First-principles data

We ran DFT (r2SCAN) on an O atom (bonded to 3 In; 3.78 Å from the defect) at interstitial H (charge +1; as a hydroxyl; nearest metals In at 2.5 Å, In at 2.5 Å, In at 2.6 Å, In at 2.9 Å and Ga at 3.0 Å) in amorphous In-Ga oxide (In:Ga = 2:1) (remark: not checked against measurements; a learned potential made the glass; without the cell's charged background, about 0.2 eV higher per unit of positive charge; with the core hole its sign may differ) and found that its O 1s binding energy shift in the initial-state approximation, relative to the O mean in the pristine film is -0.49 eV and its initial-state O 1s core-level shift (CLS) from the same atom's binding energy in the pristine structure is 0.10 eV.
We ran PBEsol ΔSCF on r²SCAN+rVV10 geometries on a Cl atom (in Cl3Si; bonded to Si; one of 3 alike) of reacted SiCl4 (split into Cl3Si (on O) and Cl (with no bond to the surface)) on Ta2O5 (amorphous, 4.7 surface OH per nm²) (adsorbed at an areal density of 0.79/nm²) (remark: its lab check passed, but had no case like this; one small patch, and a learned potential made the glass; the surface is metastable, as it has a lower form; other products may be lower) and found that its Cl 2p3/2 binding energy (referenced to the vacuum level of the adsorbate-free surface, calibrated to one measured line) is 204.24 eV.
We ran harmonic transition-state theory on RPBE//rev-vdW-DF2 on the reaction cyclo[CH2CH2CH2CH2CH2CH2]* → cyclo[CH2CH2CH2CH2CH2CH]* + H* on Pt(111) and found that its log10 of the reverse rate constant in s⁻¹ at 300 °C, per site at unit coverages is 7.4 and its log10 of the reaction probability per gas-surface collision at 300 °C is -12.9.
When the 24 Ga atoms in amorphous Ga-Zn oxide (Ga:Zn = 1:2) (defect-free, quenched sample 7) is calculated with DFT (r2SCAN) (remark: not checked against measurements; a learned potential made the glass), the site-to-site standard deviation of the initial-state gallium 1s core-level shift is 0.30 eV, the minimum initial-state ΔBE(Ga 1s) referenced to the average BE is -0.48 eV and the highest Ga 1s binding energy shift from the atoms' average in the initial-state approximation is 0.58 eV.
We ran DFT (r2SCAN) on an O vacancy in amorphous In-Ga-Sn oxide (In:Ga:Sn = 4:1:1) (mean over sites, Fermi level at the conduction band minimum, against ½O2) (remark: a learned potential made the glass; not checked against measurements) and found that its E_form, charge state +2 is 2.21 eV.
We ran optB88-vdW//rev-vdW-DF2 on SiH3N(CH3)2 adsorbed on Si-terminated Mo3Si(110) precovered with 16.3 O per nm² (1.35 nm² cell) (remark: the same calculation in rev-vdW-DF2 missed its lab check on clean surfaces; the surface itself rearranges; the layer rearranges into a lower form than its reference; it may split as it lands; the search may have missed a lower arrangement of the layer; may include a further rebuilding of the surface) and found that its adsorbate binding energy (negative = attractive) is -2.50 eV.
When one adsorbed Ir atom on an Ag(110) substrate is calculated with transition-state theory on PBEsol with r²SCAN+rVV10's prefactor (remark: the same calculation in r2SCAN+rVV10 missed its lab check on barriers; the adatom is metastable, as it's lower once it enters or rearranges the surface; functionals disagree on its spin), the jump rate per path in the next-easiest direction after the easiest at 25 °C is 7.9e-28 s⁻¹, the jump rate per path in the next-easiest direction after the easiest at 100 °C is 7.3e-20 s⁻¹, the jump rate per path in the next-easiest direction after the easiest at 250 °C is 8.7e-11 s⁻¹ and the jump rate per path in the next-easiest direction after the easiest at 400 °C is 9.4e-06 s⁻¹.
When a cyclopentadienyl (Cp) adlayer on Ir(100) (cell cross-section 1.19 nm^2) is calculated with optB88-vdW//rev-vdW-DF2 (remark: not checked against measurements), the average formation energy per adsorbate with respect to CH4 and H2 gases, 0.8 adsorbates/nm² is 3.01 eV, the average formation energy per adsorbate with respect to CH4 and H2 gases, 1.7 adsorbates/nm² is 3.06 eV, the average formation energy per adsorbate with respect to CH4 and H2 gases, 2.5 adsorbates/nm² is 3.19 eV and the average formation energy per adsorbate with respect to CH4 and H2 gases, 3.4 adsorbates/nm² is 3.26 eV.
We ran r²SCAN+rVV10 on Si2Cl6 adsorbed on fluorinated rutile SnO2(110), with 4.7 terminal F and 4.7 bridging F per nm² (coverage 0.78 per nm², intact) (remark: at best metastable, as a reacted form is lower in r2SCAN+rVV10) and found that its sum of the net atomic Bader charges over the adsorbate is 0.08 e and its ΔE_vac on adsorption is -0.11 eV.
When interstitial Ni in alpha-Al2O3 (R-3c) (charge -1, spin 1/2, about C1 symmetry) is calculated with DD-PBE0 on HSE06 geometries (remark: this charge is never the stable one), the net spin magnetization summed over all Al sites is 0.29 electrons, the net spin magnetization summed over all Ni sites is 0.22 electrons and the net spin magnetization summed over all O sites is 0.49 electrons.
We ran DFT (PBEsol) on rutile TiO2 with 1 C for Ti in 16 formula units (stress-free, space group Cm, the ideal rutile cell's axes a ≤ b, single domain at 0 K and fixed strain) (remark: the same calculation in r2SCAN+rVV10 missed its lab check; a very soft mode makes the permittivity uncertain along one axis; functionals disagree over twofold along one direction; the cell is polar, so this may be a frozen ferroelectric's response; undoped rutile TiO2 comes out much too soft) and found that its lowest principal static dielectric constant is 167, its intermediate principal value of the static permittivity tensor is 221 and its largest eigenvalue of the static dielectric tensor is 760.
We ran r²SCAN+rVV10 on an N atom (in NH2; bonded to 2 H, and to 2 Cu of the surface; one of 2 alike) of the adsorbed product of the step N2H4 → NH2* + NH2* (N2H4 dissociates at its N-N bond) on pristine Cu(100) (adsorbed at an areal density of 0.99/nm²) (remark: the product may have lower forms) and found that its bonded N–H distance is 1.01 angstrom, its distance from adsorbate N to the bonded surface Cu atom is 1.94 angstrom and its height above the topmost non-hydrogen atom of the adsorbate-free surface is 1.6 angstrom.
When the reaction RuCp2 → Ru(C5H5)* + C5H5* (dissociative adsorption) on bare Mo(110) (1.12 nm² cell) is calculated with r²SCAN+rVV10 (remark: this method missed its lab check on barriers; a higher saddle may lie on the way; a lower path may exist; the saddle covers only a later part of the step), the transition-state energy relative to the separated reactants is -2.30 eV.
We ran r²SCAN+rVV10 on Be/Ti co-substituted wurtzite AlN with cation-site fractions of 4.17% Be and 4.17% Ti (zero pressure, one Al44Be2Ti2N48 SQS) (remark: this method missed its lab check) and found that its ε∞,⊥ is 4.38 and its electronic dielectric constant along [0001] is 4.62.
When the gas-phase conversion of GeH(OH)3 to Ge(OH)4 via protonolysis by H2O with release of H2 is calculated with r²SCAN-D4//ωB97X-D3(BJ) (remark: the same calculation in ωB97M-V missed its lab check on activation energies), the enthalpic barrier at 298 K from infinitely separated reactants along the singlet reaction path is 124.9 kJ/mol.
When a Hf atom (in C9H17HfN2; bonded to 2 N and 5 C, and to 2 N of the surface) of reacted HfCp(NMe2)3 (split into C9H17HfN2 (on Al and N) and C2H6N (on Al)) on AlN(10-10) (clean surface) (adsorbed at an areal density of 0.59/nm²) is calculated with r²SCAN on r²SCAN+rVV10 geometries (remark: other products may be lower), the Bader charge on Hf in the ground state is 2.29 e.